Calculated properties

crystal; space group; case; theory; remark; conduction band minimum below the vacuum level [eV]
magnesium boron nitride (Mg₃BN₃); P6₃/m, no. 176; (0001) surface, 4.5 Å thick layer; PBEsol+D3(BJ); -; 2.85
PoSbBr; P3m1, no. 156; isolated sheet, 1-layer-thick film; TASK; doubtful; 4.72
(100)-oriented ordered GaAs₀.₅Sb₀.₅ surface; Pmn2₁, no. 31; 10.4 Å thick layer; HISS; -; 3.90
SrZnOTe; Cmc21; (100) surface, 4.2 Å film; HISS; -; 2.28
(112̄0)-oriented Ga₄AlAs₄Sb surface; R3m, no. 160; 4.1 Å thick layer; optPBE-vdW; -; 3.87
(010)-oriented monoclinic wolframite scandium niobate surface; -; 17.0 Å thick layer; r²SCAN+D3(BJ)-ATM; -; 3.27
(100)-oriented ordered Ga₀.₄Al₀.₆P surface; C2, no. 5; 12.9 Å thick layer; HSE03; -; 4.47
sodium gold oxide (Na₃AuO₂); P4₂/mnm, no. 136; (100) surface, 4.8 Å thick layer; PBEsol; -; 1.66
ordered Cd₀.₆Zn₀.₄S; -; (100)-oriented film, ~8 Å thick ({110} of the parent cubic lattice), outermost S replaced by Te; HSE06; -; 3.32
(001)-oriented RbBS₃ surface; P2₁/c, no. 14; 5.6 Å thick layer; WC; -; 2.34
(010)-oriented Ba₂PdPH surface; P2₁/m, no. 11; 4.4 Å thick layer; PBEsol; -; 1.39
(010)-oriented LaPTe surface; Pnma, no. 62; 4.0 Å thick layer; r2SCAN; -; 4.52